Computed values

Within r2SCAN+SOC, Cs₂TlMoCl₆ in Fm-3m is found to have a magnetic anisotropy constant of -0.0044 MJ/m³ and a magnetic anisotropy energy of -0.0089 meV per magnetic atom. Within r2SCAN+SOC, FePd8Ag2 in C2/m is found to have a magnetic anisotropy constant of 0.16 MJ/m³, a magnetic anisotropy energy of 0.17 meV per magnetic atom, a magnetic anisotropy field of 1.0 T, a magnetic hardness parameter of 1.14 and a bound on the energy product of 31 kJ/m³. Within r2SCAN+SOC, Ni5CuZn2 in Pbam is found to have a magnetic anisotropy constant of 0.089 MJ/m³ and a magnetic anisotropy energy of 0.0099 meV per magnetic atom. V3P2 in P4/m was studied in r2SCAN+SOC, where its magnetic anisotropy constant equals 0.0028 MJ/m³ and its magnetic anisotropy energy equals 0.0007 meV per magnetic atom.